Calculated properties

1. gas-phase ion-pair formation e⁻ + CuMe → Cu⁺ + CH3⁻ + e⁻: PBE0-D3(BJ)//ωB97X-D3(BJ) (remark: not checked against measurements) thermochemical threshold energy at 0 K 10.36 eV
2. the gas-phase dissociative electron attachment e⁻ + Mo(EtCp)(CO)(NO) → Mo(EtCp)(NO)⁻ + CO: r2SCAN-D4//ωB97X-D3(BJ) (remark: not checked against measurements; the double hybrid and the other functionals disagree) thermochemical threshold energy at 0 K 1.05 eV
3. electron-induced heterolytic cleavage TiClI → TiCl⁺ + I⁻ in the gas phase: PBE0-D3(BJ)//ωB97X-D3(BJ) (remark: not checked against measurements) thermochemical threshold energy at 0 K 7.65 eV
4. gas-phase dissociative electron attachment e⁻ + AlMe2(acac) → AlMe(acac) + CH3⁻, acac: acetylacetonato: r2SCAN-D4//ωB97X-D3(BJ) (remark: not checked against measurements) thermochemical threshold energy at 0 K 3.61 eV
5. S-atom loss on electron ionization of gaseous PbS2 (products: PbS⁺ + S + 2 e⁻): CCSD(T)//ωB97X-D3(BJ) (remark: not checked against measurements) thermochemical threshold energy at 0 K 10.57 eV
6. the gas-phase dissociative ionization e⁻ + Hdmpd → CH3CCHC(CH2)CH3⁺ (rearranged) + CH3 + 2 e⁻, parent molecule: 2,4-dimethyl-1,3-pentadiene: CCSD(T)//ωB97X-D3(BJ) thermochemical threshold energy at 0 K 10.10 eV
7. F-atom loss on electron ionization of gaseous C2F5I (products: CF3CFI⁺ + F + 2 e⁻), parent molecule: pentafluoroiodoethane: CCSD(T)//ωB97X-D3(BJ) thermochemical threshold energy at 0 K 13.41 eV
8. gas-phase DEA channel AsH2(CH=CH2) + e⁻ → AsH2⁻ + C2H3: r2SCAN-D4//ωB97X-D3(BJ) (remark: not checked against measurements) thermochemical threshold energy at 0 K 1.65 eV
9. gas-phase dissociative ionization e⁻ + Mo(MeCp)2 → Mo(MeCp)⁺ + MeCp + 2 e⁻: PBE0-D3(BJ)//ωB97X-D3(BJ) (remark: not checked against measurements) thermochemical threshold energy at 0 K 10.93 eV
10. electron-impact fragmentation of YI2(OH) gas into the positive ion YI2⁺ and the negative ion OH⁻: B2GP-PLYP-D3(BJ)//ωB97X-D3(BJ) (remark: not checked against measurements) thermochemical threshold energy at 0 K 10.20 eV
11. I-atom loss on electron ionization of gaseous VI4 (products: VI3⁺ + I + 2 e⁻): ωB97M-V//ωB97X-D3(BJ) (remark: not checked against measurements; includes a large, rough spin-orbit shift) thermochemical threshold energy at 0 K 10.17 eV
12. the gas-phase dissociative electron attachment e⁻ + ZrCl4(NCMe) → ZrCl4⁻ + MeCN, NCMe: acetonitrile: r2SCAN-D4//ωB97X-D3(BJ) (remark: not checked against measurements) thermochemical threshold energy at 0 K -0.81 eV
13. dissociative ionization of gaseous IrHCl into IrH + Cl⁺ + 2 e⁻ by electron impact: CCSD(T)//ωB97X-D3(BJ) (remark: not checked against measurements) thermochemical threshold energy at 0 K 16.22 eV
14. gas-phase ion-pair formation e⁻ + Hf(vinyl)Cl3 → Hf(vinyl)Cl2⁺ + Cl⁻ + e⁻: CCSD(T)//ωB97X-D3(BJ) (remark: not checked against measurements) thermochemical threshold energy at 0 K 8.67 eV
15. the gas-phase dissociative electron attachment e⁻ + WCl5 → WCl4 + Cl⁻: B2GP-PLYP-D3(BJ)//ωB97X-D3(BJ) (remark: not checked against measurements) thermochemical threshold energy at 0 K -0.63 eV
16. gas-phase dissociative electron attachment e⁻ + GeCpCl3 → GeCl3⁻ + Cp: PBE0-D3(BJ)//ωB97X-D3(BJ) (remark: not checked against measurements) thermochemical threshold energy at 0 K -1.27 eV
17. gas-phase dissociative electron attachment e⁻ + Nb(NMe2) → Nb + NMe2⁻: r2SCAN-D4//ωB97X-D3(BJ) (remark: not checked against measurements) thermochemical threshold energy at 0 K 2.94 eV
18. gas-phase dissociative ionization e⁻ + IrCp(PH3) → IrCp + PH3⁺ + 2 e⁻: PBE0-D3(BJ)//ωB97X-D3(BJ) (remark: not checked against measurements) thermochemical threshold energy at 0 K 12.18 eV
19. the gas-phase dissociative ionization e⁻ + NbO(OMe)3 → NbO(OMe)2 + OCH3⁺ (rearranged) + 2 e⁻: r2SCAN-D4//ωB97X-D3(BJ) (remark: not checked against measurements) thermochemical threshold energy at 0 K 11.92 eV
20. dissociative (e,2e) reaction of gas-phase BN leading to B⁺ and atomic N, parent molecule: boron mononitride: PBE0-D3(BJ)//ωB97X-D3(BJ) (remark: not checked against measurements) thermochemical threshold energy at 0 K 13.36 eV
21. gas-phase ion-pair dissociation e⁻ + SnOCl2 → SnOCl⁺ (rearranged) + Cl⁻ + e⁻: B2GP-PLYP-D3(BJ)//ωB97X-D3(BJ) (remark: not checked against measurements) thermochemical threshold energy at 0 K 8.03 eV
22. the gas-phase dissociative electron attachment e⁻ + Ti(NMe2)2 → Ti(NMe2)⁻ + NMe2: ωB97M-V//ωB97X-D3(BJ) (remark: not checked against measurements) thermochemical threshold energy at 0 K 2.69 eV
23. OsO2Cl + Cl⁻ channel of DEA to gaseous OsO2Cl2: CCSD(T)//ωB97X-D3(BJ) (remark: not checked against measurements; some of this molecule's thresholds have a large triples correction) thermochemical threshold energy at 0 K -1.06 eV
24. O-atom loss on electron ionization of gaseous SeO2(OH)2 (products: SeO(OH)2⁺ + O + 2 e⁻): CCSD(T)//ωB97X-D3(BJ) (remark: not checked against measurements) thermochemical threshold energy at 0 K 13.23 eV
25. I-atom loss on electron ionization of gaseous FeI(CO)4 (products: Fe(CO)4⁺ + I + 2 e⁻): ωB97M-V//ωB97X-D3(BJ) (remark: not checked against measurements; far from the other functionals; a ground state's spin is unsure) thermochemical threshold energy at 0 K 9.13 eV
26. gas-phase electron-impact dissociative ionization BO + e⁻ → B⁺ + O + 2e⁻: B2GP-PLYP-D3(BJ)//ωB97X-D3(BJ) (remark: not checked against measurements) thermochemical threshold energy at 0 K 16.77 eV
27. the gas-phase ion-pair formation e⁻ + MoOI2 → MoI2⁺ + O⁻ + e⁻: r2SCAN-D4//ωB97X-D3(BJ) (remark: not checked against measurements) thermochemical threshold energy at 0 K 13.20 eV
28. process e⁻ + Ni(PF3)2 → Ni(PF3)⁻ + PF3 (DEA, gas phase): PBE0-D3(BJ)//ωB97X-D3(BJ) (remark: not checked against measurements) thermochemical threshold energy at 0 K 0.85 eV
29. gas-phase ion-pair formation e⁻ + SiMe(NCO) → Si(NCO)⁺ + CH3⁻ + e⁻: B2GP-PLYP-D3(BJ)//ωB97X-D3(BJ) (remark: not checked against measurements) thermochemical threshold energy at 0 K 9.96 eV
30. the gas-phase dissociative electron attachment e⁻ + W(NtBu)(NMe2)2 → W(NtBu)(NMe2)⁻ + NMe2: ωB97M-V//ωB97X-D3(BJ) (remark: not checked against measurements; a ground state's spin is unsure) thermochemical threshold energy at 0 K 2.89 eV
31. the gas-phase dissociative electron attachment e⁻ + SbH2Et → SbH2 + C2H5⁻: CCSD(T)//ωB97X-D3(BJ) (remark: not checked against measurements) thermochemical threshold energy at 0 K 2.47 eV
32. gas-phase dissociative ionization e⁻ + ZrCl3(OSiMe3) → ZrCl3⁺ + OSiMe3 + 2 e⁻: PBE0-D3(BJ)//ωB97X-D3(BJ) (remark: not checked against measurements) thermochemical threshold energy at 0 K 13.47 eV